First-principles data

* V4CuTe8 (F-43m), (001) facet, 5.4 Å slab: PBEsol+DMFT largest lasting moment of a d shell in the paramagnet 1.502 μB, largest instantaneous moment of a d shell 2.323 μB, mass enhancement of the quasiparticles 2.479